First-principles data

Compound; Symmetry; Case; Theory; WF [eV]
PdLa3(100) slab; Pnma; 3.6 Å thick film; r²SCAN+SOC; 2.92